| formula | symmetry | system | theory | remark | result |
|---|---|---|---|---|---|
| LuScTa2O8 | No. 3 | +1.5% biaxial strain in the (100) plane | PBEsol | - | reciprocal of the direction-averaged inverse hole effective mass 2.032 m0; strain energy per atom 2.861 meV/atom; ⟨σ_∥⟩ (tension positive) 2.790 GPa |
| Mg2GeO4 | No. 12 | - | PBEsol | doubtful | reciprocal of the direction-averaged inverse hole effective mass 3.578 m0 |
| K2TiBr4I2 | C2/m | at 6 GPa | r²SCAN | - | reciprocal of the direction-averaged inverse hole effective mass 0.704 m0 |
| WMoSSe3 | Pm | +0.8% uniaxial strain along [010] | rev-vdW-DF2 | - | reciprocal of the direction-averaged inverse hole effective mass 0.908 m0; strain energy per atom 0.662 meV/atom; σ (uniaxial, tension positive) 1.422 GPa |